Computed values

According to r²SCAN, the (10-1) Ti2TaNbC4 surface (space group No. 13) has a surface energy γ of 1.7 J/m².
According to r²SCAN, the (1-12) Lu8Hf6O23 surface (space group No. 1) (remark: may be polar) has a surface energy γ of 1.2 J/m².
According to r²SCAN, the (100) surface of Sc7TiV7O28(CO4) (space group Fmm2) has a surface energy γ of 0.5 J/m².
At the r²SCAN level, the (110) Bi11PtTa3MoO28 surface (space group No. 1) (remark: may be polar) shows a surface energy γ of 0.6 J/m².
At the r²SCAN level, the (100) Hf2Ti6N7 surface (space group No. 225) shows a surface energy γ of 1.6 J/m².
According to r²SCAN, the (01-12) Sr4CeO6 surface (space group No. 167) has a surface energy γ of 0.8 J/m².
According to r²SCAN, the (20-1) In5Te surface (space group No. 8) has a surface energy γ of 0.2 J/m².
According to r²SCAN, the (012) WMoP2N2 surface (space group No. 26) (remark: may be polar) has a surface energy γ of 2.2 J/m².
At the r²SCAN level, the (0001) MAX-phase Hf2SnN surface shows a surface energy γ of 1.5 J/m².
At the r²SCAN level, the (101) ThRu2Si2 surface (space group No. 70) shows a surface energy γ of 1.6 J/m².
At the r²SCAN level, the (30-1) surface of TiSi11N16 (space group Pm) (remark: may be polar) shows a surface energy γ of 2.3 J/m².
According to r²SCAN, the (101) LaAl3Te6 surface (space group No. 97) has a surface energy γ of 0.3 J/m².
At the r2SCAN+rVV10 level, the (101) surface of Cu3SbTe4 (space group I-42m) shows a surface energy γ of 0.5 J/m².
According to r²SCAN, the (01-1) face of LiIn7Ge7O24(SO4) (space group No. 1) (remark: perhaps lowered by a distortion) has a surface energy γ of 1.1 J/m².
According to r2SCAN+rVV10, the (120) LiAg2SbS4 surface (space group No. 31) (remark: perhaps lowered by a distortion) has a surface energy γ of 0.3 J/m².
According to r2SCAN+rVV10, the (20-1) As2P2S7 surface (space group No. 14) has a surface energy γ of 0.2 J/m².